{"compound": "CuGaI4", "space_group": "I-4", "system": "(100) surface", "method": "r²SCAN+rVV10", "depth of the conduction band minimum below the vacuum level in semilocal DFT [eV]": 3.95, "ionization potential (semilocal DFT) [eV]": 5.85}
{"compound": "Si: silicon with 1 C and 1 P added, and 3 Si removed, in charge state +1, structure 37b754", "method": "Our DFT code (PBEsol)", "total energy change from the initial state [eV]": -0.43}
{"compound": "NbSe₂I₂", "space_group": "P1̄", "method": "HSE06+D3", "net magnetization [Bohr magnetons per atom]": 0.00}
{"compound": "CaPdF4", "space_group": "I4/mcm", "method": "HSE06", "calculated Eg [eV]": 3.43}
{"compound": "ordered Mg₀.₈Zn₀.₂Cl₂", "space_group": "R3̄m", "method": "r²SCAN+rVV10", "average volume per atom [Å³/atom]": 21.9}
{"compound": "CuTlKCl₃", "space_group": "Cmcm", "method": "rev-vdW-DF2", "calculated Eg [eV]": 1.68}
{"compound": "ThPtIn", "space_group": "P-62m", "method": "r²SCAN", "volumetric mass density [g cm⁻³]": 12.88, "decomposition energy (negative if stable) [meV per atom]": -58, "cohesive energy per atom [eV atom⁻¹]": 5.74, "Fermi-level density of states [per eV per atom]": 0.41}
{"compound": "GaAu(110)", "space_group": "Pnma", "method": "r²SCAN", "surface energy per unit area [J m⁻²]": 0.84}
{"compound": "4H-Al₃GaN₄ (thickness 20 µm, doping 4e15 cm⁻³)", "method": "PBE bands corrected to HSE06 with PBE electron-phonon scattering, in an energy-diffusion equation", "electric field F at αe = 10⁴ cm⁻¹ [MV/cm]": 6.31}
{"compound": "TlSbO₂", "space_group": "P2₁/m", "method": "r²SCAN+rVV10", "decomposition energy (negative if stable) [meV per atom]": 15}
{"compound": "Zn₂MgBa₂", "space_group": "P4/mbm", "method": "PBEsol", "ΔEf [eV atom⁻¹]": -0.09}
{"compound": "Ti2BCl2", "space_group": "R-3m", "method": "r²SCAN", "volumetric mass density [g cm⁻³]": 3.51, "decomposition energy (negative if stable) [meV per atom]": 23, "cohesive energy per atom [eV atom⁻¹]": 5.06, "Fermi-level density of states [per eV per atom]": 0.28}
{"compound": "type-A CoSi₂/Si interface with 1/3 ML of B in plane 1 and a doping concentration of 2 × 10²⁰ cm⁻³", "method": "PBE", "ideal work of adhesion [J m⁻²]": 2.62}
{"compound": "TiPtSi", "space_group": "Pnma", "method": "r²SCAN", "ΔEf [eV atom⁻¹]": -1.07}
{"compound": "O-doped Al₄₆In₂N₄₈", "method": "HSE (32% exact exchange)", "formation energy ΔEf from strain-free parent binaries [meV per cation]": 27}
{"compound": "Ni₃Sc₂TbSb₃", "space_group": "I4̄m2", "method": "PBEsol", "remark": "4f moments left out", "net magnetization [Bohr magnetons per atom]": 0.00}
{"compound": "rhodium bromide", "space_group": "C2/m", "method": "HSE06", "calculated Eg [eV]": 2.51}
{"compound": "RuNiBaP₂(001)", "space_group": "P4/nmm", "system": "no spin", "method": "r²SCAN+rVV10", "surface energy per unit area [J m⁻²]": 0.97}
{"compound": "SiGeO₄ with the STF topology at 320 K and 4 bar", "system": "Cl2 alone", "method": "VASP (rev-vdW-DF2)", "heat released on adsorption [kJ/mol]": 32.6, "intracrystal diffusional barrier [RT]": 1.96}
{"compound": "Co₂Y₂I", "space_group": "P6̄m2", "system": "face: (0 0 1)", "method": "r²SCAN, with faces that a learned potential relaxed and DFT didn't", "formation energy of a 5 nm nanoparticle from MLIP-relaxed slabs (no DFT relaxation) [eV atom⁻¹]": -0.411}
{"compound": "K₃AsSe₄", "space_group": "R3c", "method": "r²SCAN+rVV10", "volumetric mass density [g cm⁻³]": 3.46, "decomposition energy (negative if stable) [meV per atom]": -14, "cohesive energy per atom [eV atom⁻¹]": 3.05}
{"compound": "VV⁰ in 3C-SiC with back Sn+Sn", "method": "r²SCAN energies of spin-polarised determinants", "singlet–triplet gap (ES − ET) [eV]": 0.18}
{"compound": "CdI(112̄)", "space_group": "C2/m", "method": "r²SCAN+D4", "surface energy per unit area [J m⁻²]": 0.15}
{"compound": "KSi₃P₃", "space_group": "Cmc2₁", "system": "no spin", "method": "r²SCAN+rVV10", "calculated minimum direct energy gap [eV]": 1.49}
{"compound": "hydrogen-terminated (111) diamond surface strained by +3%", "method": "VASP (HSE06)", "electron affinity (E_vac − EC) [eV]": -1.12}
{"compound": "CaNiH3", "space_group": "Pm-3m", "method": "r²SCAN+rVV10", "ΔEf [eV atom⁻¹]": -0.54}
{"compound": "YZnAs2", "space_group": "P4/nmm", "method": "r²SCAN", "volumetric mass density [g cm⁻³]": 6.30, "cohesive energy per atom [eV atom⁻¹]": 3.63, "Fermi-level density of states [per eV per atom]": 0.452}
{"compound": "Co₂CaSi₂", "space_group": "I4/mmm", "method": "PBE", "ΔEf [eV atom⁻¹]": -0.62}
{"compound": "vacancy-ordered double perovskite cesium hexabromostannate(IV)", "space_group": "Fm3̄m", "method": "r²SCAN", "DOS effective mass of electrons mde [m0]": 0.37, "minimum directional electron effective mass [m0]": 0.39, "electron effective mass in the heaviest direction [m0]": 0.39, "splitting between the lowest and next conduction bands at the conduction band minimum [eV]": 4.22, "hole DOS mass [m0]": 6.44, "minimum eigenvalue of the hole effective-mass tensor [m0]": 1.73}
{"compound": "YRh2Si2", "space_group": "I4/mmm", "method": "r²SCAN", "ΔEf [eV atom⁻¹]": -1.19}
{"compound": "Cs3MgBrCl4", "space_group": "I4/mcm", "method": "DD-RSH-CAM with spin-orbit coupling", "calculated Eg [eV]": 7.57}
{"compound": "NiAs-type NbS", "space_group": "P63/mmc", "system": "(10-11) surface", "method": "PBE", "surface energy per unit area [J m⁻²]": 1.05}